Calculated properties

formula; space group; system; method; remark; result
strontium titanium oxide SrTiO₃; Pm3̄m; in the SrZrO₃ lattice; DFT (PBEsol); doubtful; hole mass (harmonic mean over directions) 1.288 m_e
WMo3S8; Imm2; +0.5% biaxial strain in the (010) plane; vdW-DF-C09; -; hole mass (harmonic mean over directions) 0.666 m_e
CeOS; F4̄3m; -; DFT (r2SCAN); -; hole mass (harmonic mean over directions) 1.241 m_e
gallium yttrium nitride Ga₃YN₄; Amm2; -; revTPSS; -; hole mass (harmonic mean over directions) 1.333 m_e
In₂Ga₂SSe₃; P3m1; +1% (0001) biaxial strain; r2SCAN+D3(BJ); -; "hole mass (harmonic mean over directions) 0.341 m_e; energy relative to the unstrained cell 1.690 meV/atom; mean in-plane stress, positive in tension 1.040 GPa"
AlB3N4; Pmm2; -; vdW-DF2; doubtful; hole mass (harmonic mean over directions) 1.185 m_e
H₂SeO₄; P2₁2₁2₁; -; r2SCAN+D3(BJ); doubtful; hole mass (harmonic mean over directions) 4.683 m_e
aluminum hafnium niobium oxide AlHf₂NbO₈; I4̄; -; DFT (PBEsol); -; hole mass (harmonic mean over directions) 1.980 m_e
hafnium zirconium selenide Hf₃ZrSe₈; P4̄2m; -; DFT (r2SCAN); doubtful; hole mass (harmonic mean over directions) 0.587 m_e
Cd₄SeTe₃; P3m1; +1% (0001) biaxial strain; DFT (r2SCAN); -; "hole mass (harmonic mean over directions) 0.236 m_e; energy relative to the unstrained cell 1.183 meV/atom; mean in-plane stress, positive in tension 0.700 GPa"
Sc4YInN6; Pm; -; DFT (r2SCAN); -; hole mass (harmonic mean over directions) 0.458 m_e
W2Mo2SSe7; Pm; +4.5% biaxial strain in the (001) plane, other dimensions held; GFN1-xTB (tight binding); doubtful: it relaxed to a cell whose proportions differ from the given one's by over 8%; "hole mass (harmonic mean over directions) 0.598 m_e; energy relative to the unstrained cell 41.07 meV/atom; mean in-plane stress, positive in tension 7.062 GPa"
magnesium lanthanum lutetium oxide MgLaLuO₄; I4mm; -; DFT (PBEsol); doubtful; hole mass (harmonic mean over directions) 2.102 m_e
cristobalite-like GeSe2; I-42d; -0.8% uniaxial strain along [100]; DFT (LDA); -; hole mass (harmonic mean over directions) 0.373 m_e
LaLuSi2O7; C2; -; revTPSS; doubtful; hole mass (harmonic mean over directions) 1.931 m_e
Ga2B3N3P2; Cm; at 5 GPa; GLLB-SC; -; hole mass (harmonic mean over directions) 0.406 m_e
Sr₆SiGeO₂; Pmma; under biaxial strain of +2.4% in the (001) plane, other dimensions fixed; DFT (PBE); doubtful: the gap is so narrow that the bands may be inverted; hole mass (harmonic mean over directions) 0.117 m_e
Ge6SiO8; P63mc; -; DFT (PBE); doubtful; hole mass (harmonic mean over directions) 3.420 m_e
scandium indium gallium nitride ScIn₄GaN₆; C2/m; -2.4% (001) biaxial strain; DFT (PBEsol); doubtful; hole mass (harmonic mean over directions) 0.466 m_e
yttrium scandium indium nitride YSc₂In₂N₅; Immm; -; DFT (PBE); -; hole mass (harmonic mean over directions) 0.427 m_e
Sr2AlTaO6; P4/mmm; -; PW91; doubtful; hole mass (harmonic mean over directions) 1.248 m_e
scandium aluminum oxide ScAl₃O₆; Cm; in the ScGa₃O₆ lattice; DFT (PBEsol); doubtful: this method may have relaxed the cell to another structure than the given one; hole mass (harmonic mean over directions) 1.075 m_e
KLiTaNbO6; C2; on the lattice of LiAgTaNbO6; WC; -; hole mass (harmonic mean over directions) 1.798 m_e
barium lead zirconium oxide BaPbZr₂O₆; I4mm; -; DFT (PBEsol); -; hole mass (harmonic mean over directions) 1.051 m_e
TiSiC₂; P3m1; -; SCAN; -; hole mass (harmonic mean over directions) 0.664 m_e
Al₂Se₂ClBr; Pmm2; -; PBE+D3; -; hole mass (harmonic mean over directions) 0.460 m_e
YInS₂Cl₂; -; 2D slab; DFT (PBEsol); doubtful; hole mass (harmonic mean over directions) 3.098 m_e
LiTaO3; R-3c; +1.5% biaxial strain in the (0001) plane; DFT (r2SCAN); -; "hole mass (harmonic mean over directions) 1.780 m_e; energy relative to the unstrained cell 3.955 meV/atom; mean in-plane stress, positive in tension 4.335 GPa"
Sr2SnS4; Ama2; -; DFT (r2SCAN); doubtful; hole mass (harmonic mean over directions) 1.425 m_e
W₃MoS₇Te; -; 2D slab, +1.2% in-plane biaxial strain; DFT (PBE); -; "hole mass (harmonic mean over directions) 2.337 m_e; energy relative to the unstrained cell 3.970 meV/atom; mean in-plane stress, positive in tension 1.834 N/m"
Zn6S5Se; P3m1; -; DFT (PBE); -; hole mass (harmonic mean over directions) 0.419 m_e
Ga₂SeS; P6₃mc; +2% strain along [11̄00], no Poisson relaxation; mBJ; -; hole mass (harmonic mean over directions) 0.481 m_e